Calculated properties

Calculations on a substitutional Cl impurity at the Se site (Cl_Se) in BaAg2SiSe2Te2 in #5 (1/8 substitution) with DFT-HSE06 (remark: doubtful: it includes the strain energy of another functional's geometry) yield a substitution energy of 1.01 eV.
With PET-OMat-S (machine-learned potential), we obtain for Si substituting for Ga in CrIrGa2 in Fm-3m (1 in 16) a substitution energy of 0.00 eV.
With DFT-r2SCAN, we obtain for a substitutional Hf impurity at the Ca site (Hf_Ca) (site 2 of 2) in CaPd3Si2 in #44 (1/6 substitution) a substitution energy of 1.84 eV.
With MS-PBEl, we obtain for B substituting for N (next to 4 Hf, 1 Mo and 1 Ti) in Hf2TiMoN2 in Amm2 (1 in 8) (remark: doubtful: it includes the strain energy of another functional's geometry) a substitution energy of 2.23 eV.
Calculations on Ge substituting for P in rock-salt InP in Fm-3m (1 in 16) with DFT-PBEsol yield a substitution energy of 0.55 eV.
With DFT-PBEsol, we obtain for a substitutional Mn impurity at the Pt site (Mn_Pt) in platinum dinitride (PtN2) in #205 (1/16 substitution) a substitution energy of -0.61 eV.
With PET-OMat-S (machine-learned potential), we obtain for Ag substituting for Pd in Heusler TiPd2Sn in Fm-3m (1 in 16) a substitution energy of 1.25 eV.
Calculations on a substitutional Ag impurity at the Pb site (Ag_Pb) in PbZnSe2 in #186 (1/8 substitution) with DFT (LDA) (remark: doubtful: it includes the strain energy of another functional's geometry) yield a substitution energy of 1.76 eV.
With PET-OMat-S (machine-learned potential), we obtain for a substitutional Si impurity at the P site (Si_P) (site 2 of 3) in Al7P3AsSb3 in #160 (1/9 substitution) a substitution energy of 1.61 eV.
Calculations on a substitutional Y impurity at the Ta site (Y_Ta) (site 2 of 2) in tantalum triselenide (TaSe3) in #11 (1/8 substitution) with DFT-r2SCAN (remark: doubtful: it includes the strain energy of another functional's geometry) yield a substitution energy of -1.33 eV.
With DFT-HSE06, we obtain for Zn substituting for Al (site 2 of 3) in La2Ir3CuAl4 in C222 (1 in 12) a substitution energy of 0.96 eV.
With DFT-r2SCAN, we obtain for Al substituting for Zr (site 1 of 2) in Zr2WTi2C5 in R3m (1 in 8) a substitution energy of 3.13 eV.
With DFT-PBEsol, we obtain for a substitutional K impurity at the Cs site (K_Cs) (site 1 of 2) in Cs3RhF6 in #148 (1/9 substitution) a substitution energy of -0.23 eV.
With HSE06+D3(BJ), we obtain for a substitutional In impurity at the Sb site (In_Sb) (5-fold site) in stibnite antimony(III) sulfide (1/16 substitution) (remark: doubtful: it includes the strain energy of another functional's geometry) a substitution energy of -0.43 eV.
With r2SCAN+D3(BJ), we obtain for a substitutional As impurity at the S site (As_S) (site 2 of 3) in Hf3Ta2S3Se7 in #156 (1/9 substitution) a substitution energy of 2.69 eV.
With DFT-HSE06, we obtain for a substitutional As impurity at the Si site (As_Si) in Ta4SiSe8 in #216 (1/4 substitution) a substitution energy of -0.01 eV.
With DFT-r2SCAN, we obtain for Si substituting for In in MgLaZnIn2 in I-4m2 (1 in 10) a substitution energy of -0.02 eV.
With SOGGA, we obtain for a substitutional Ge impurity at the C site (Ge_C) (site 3 of 3) in Y4C5 in #55 (1/20 substitution) (remark: doubtful: it includes the strain energy of another functional's geometry) a substitution energy of 1.89 eV.
Calculations on a substitutional Sb impurity at the Se site (Sb_Se) in ordered Sn0.5Ge0.5Se0.5Te0.5 in #8 (1/9 substitution) with optB88-vdW (remark: doubtful: it includes the strain energy of another functional's geometry) yield a substitution energy of 1.12 eV.
With DFT-r2SCAN, we obtain for a substitutional I impurity at the Cl site (I_Cl) in Cs2AgAuCl2Br4 in #139 (1/8 substitution) a substitution energy of 0.65 eV.
With DFT-HSE06, we obtain for Au substituting for Ir in IrGe4 in P3121 (1 in 6) a substitution energy of 2.20 eV.
Calculations on a substitutional Si impurity at the Ge site (Si_Ge) in ordered MgGeP0.5As1.5 in #5 (1/8 substitution) with DFT-PBEsol yield a substitution energy of -0.29 eV.
Calculations on Ti substituting for Nb in Ba3FeNb2O9 in P-3m1 (1 in 6) with DFT-r2SCAN yield a substitution energy of -1.08 eV.
With DFT-HSE06, we obtain for Bi substituting for Se (4-fold site) in CaY2Se4 in Imma (1 in 32) (remark: doubtful: it includes the strain energy of another functional's geometry) a substitution energy of 3.53 eV.
Calculations on a substitutional Pb impurity at the Ca site (Pb_Ca) (13-fold site) in Ca4In2O in #141 (1/16 substitution) with DFT-PBEsol yield a substitution energy of 1.02 eV.
Calculations on a substitutional I impurity at the S site (I_S) (next to 3 Mo) in NbMo3S4Se4 in #25 (1/16 substitution) with vdW-DF2 (remark: doubtful: it includes the strain energy of another functional's geometry) yield a substitution energy of 1.29 eV.
With DFT-HSE06, we obtain for a substitutional Ir impurity at the Au site (Ir_Au) (next to 10 Au and 2 Sn) in zeta′-Au5Sn (1/20 substitution) (remark: doubtful) a substitution energy of 1.07 eV.
With SG4, we obtain for a substitutional Li impurity at the Bi site (Li_Bi) (site 1 of 2) in rhombohedral barium bismuth oxide (1/6 substitution) (remark: doubtful: it includes the strain energy of another functional's geometry) a substitution energy of 0.22 eV.
With PET-OMat-S (machine-learned potential), we obtain for a substitutional Sb impurity at the Se site (Sb_Se) (next to 2 Nb and 1 Rh) in RhNbSe2Te2 in #6 (1/8 substitution) (remark: doubtful: it includes the strain energy of another functional's geometry) a substitution energy of 1.34 eV.
With DFT-HSE06, we obtain for a substitutional Ni impurity at the Ag site (Ni_Ag) in AgTaCl6 in #148 (1/4 substitution) (remark: doubtful: it includes the strain energy of another functional's geometry) a substitution energy of -0.33 eV.
Calculations on Pb substituting for Sr (site 2 of 2) in Sr5Cu2O8 in I4/mmm (1 in 15) with AM05 (remark: doubtful: it includes the strain energy of another functional's geometry) yield a substitution energy of 4.09 eV.
Calculations on a substitutional Cl impurity at the S site (Cl_S) (site 2 of 3) in ordered WS1.5Se0.5 in #1 (1/18 substitution) with DFT (LDA) (remark: doubtful: it includes the strain energy of another functional's geometry) yield a substitution energy of 1.31 eV.